DFT results

a-Si:H with 10 at.% H (H$_{12}$Si$_{108}$ model), reaction Si-Si + HCl → Si-Cl + H-Si of one molecule with one Si-Si bond, cleaving one typical 2.41 Å bond, attacked Si 4-fold and leaving Si 4-fold coordinated by Si, angles to the bond at the leaving atom 90°, 107° and 118°; r2SCAN+rVV10 (remark: a learned potential made the glass; some cells of the glass have a lower form); ZPE correction to the energy of the reactant complex (relative to the isolated molecule and pristine glass): 0.00 eV; zero-point energy correction to the reaction energy (relative to the free gas and the empty glass): 0.06 eV
hydrogenated amorphous silicon carbonitride (SiCN:H) with 21% H (modelled as Si46N32C26H28), reaction Si-C + H2 → Si-H + H-C of one molecule with one Si-C bond, at one 2.03 Å bond picked for a low transition state, with the attacked Si bonded to 2 N and 2 C, and the leaving C to 4 Si at angles of 112°, 121° and 131° to the bond; r2SCAN+rVV10 (remark: the glass is a bond-switching model; this glass's gap and easiest reactions may be those of defects); ZPE correction to the energy of the reactant complex (relative to the isolated molecule and pristine glass): 0.11 eV; zero-point energy correction to the reaction energy (relative to the free gas and the empty glass): 0.30 eV
vitreous TiSi$_2$O$_6$, reaction Ti-O + NH3 → Ti-NH2 + H-O of one molecule with one Ti-O bond, one bond selected for low product energy, r = 2.18 Å, CN(attacked Ti) = 6 O, CN(leaving O) = 3 Ti, angles to the bond at the leaving atom 92° and 98°; r2SCAN+rVV10 (remark: a learned potential made the glass; other bonds change too); ZPE correction to the energy of the reactant complex (relative to the isolated molecule and pristine glass): 0.14 eV; zero-point energy correction to the transition-state energy relative to the free gas and the empty glass: 0.00 eV; zero-point energy correction to the reaction energy (relative to the free gas and the empty glass): 0.10 eV
vitreous Si$_2$N$_2$O, reaction Si-O + CH3OH → Si-OCH3 + H-O of one molecule with one Si-O bond, attack at the Si of one SiO3N1 unit, 1.61 Å bond taken as typical, leaving O shared by 2 Si with a bridging angle of 114°; r2SCAN+rVV10 (remark: a learned potential made the glass); ZPE correction to the energy of the reactant complex (relative to the isolated molecule and pristine glass): 0.17 eV
compacted amorphous SiO$_2$, reaction Si-O + HCl → Si-Cl + H-O of one molecule with one Si-O bond, attack on the Si of an SiO4 unit at one 1.64 Å bond chosen for a low saddle point, leaving O shared by 2 Si with a bridging angle of 133°; r2SCAN+rVV10 (remark: the glass is a bond-switching model); ZPE correction to the energy of the reactant complex (relative to the isolated molecule and pristine glass): 0.06 eV; zero-point energy correction to the reaction energy (relative to the free gas and the empty glass): 0.15 eV
vitreous In$_2$O$_3$, reaction In-O + H2 → In-H + H-O of one molecule with one In-O bond, one bond selected for low product energy, r = 2.05 Å, CN(attacked In) = 5 O, CN(leaving O) = 3 In, angles to the bond at the leaving atom 100° and 141°; r2SCAN+rVV10 (remark: a learned potential made the glass); ZPE correction to the energy of the reactant complex (relative to the isolated molecule and pristine glass): 0.17 eV